DFT results

According to PBEsol, the band of the Si-Cl stretch of Cl bonded to Si (one mode per cell) at the reacting site before the step H(g) + Cl* → HCl(g) (at a surface Si atom) on Cl-covered Si(001)-2×1 (2.4 nm² cell) has a harmonic frequency ω of 540 cm-1. At the PBEsol level, the band of the rock of NH2 bonded to Si (the lower in wavenumber of 2 such; 2 modes per cell) at the reacting site after the step N-H* + SiMe3(NMe2) → N-SiMe2(NMe2)* + CH4 on β-Si3N4(0001) with surface densities of 6.0 nm⁻² for NH2 and 6.0 nm⁻² for NH (1.5 nm² cell) (remark: such values missed their lab check in r2SCAN+rVV10; the product may have lower forms; less sure, as it couples to atoms that were held) shows an intensity-weighted band center in the harmonic approximation of 858 cm-1. According to RPBE at r2SCAN's lattice, the vacancy-P pair (VO–PSi) in quartz (silicon dioxide) (space group P3221) (charge -1, C1 symmetry, local vibrational mode: the highest of 2, mostly of atoms other than the defect's P, in a phonon gap) (remark: its lab check passed, but had no case like this) has a harmonic frequency ω of 926 cm-1. According to rev-vdW-DF2, the band of the Hf-O stretch of OH bonded to two Hf (mixed with the skeletal bend at Hf bonded to three Br and three O; one mode per cell) at the reacting site after the step O-H* + HfBr4 → O-HfBr3* + HBr on HfO2(-111) (monoclinic, hydroxylated, terminal OH 2.3/nm², bridging OH 2.3/nm²) (1.3 nm² cell) (remark: such values missed their lab check in r2SCAN+rVV10; the product may have lower forms; less sure, as it couples to atoms that were held) has a harmonic frequency ω of 420 cm-1. According to PBEsol, the band of the O-H stretch of OH bonded to two Al (the lower in wavenumber of 2 such; one mode per cell) at the reacting site before the step O-H* + SiH3(NSi2H6) → O-SiH3* + disilazane on OH-terminated α-Al2O3(0001) with 15.3 bridging OH nm⁻² (1.4 nm² cell) (remark: such values missed their lab check in r2SCAN+rVV10) has a harmonic frequency ω of 3674 cm-1. At the HSE06 at r2SCAN's lattice level, the O-Cl pair (O_{i}–Cl_{C}) in 4H-silicon carbide (space group P63mc) (4H polytype, charge +3, C1 symmetry, local vibrational mode: the only one, an asymmetric C-O-Si stretch) (remark: the structure may be metastable in r2SCAN) shows a harmonic frequency ω of 1242 cm-1.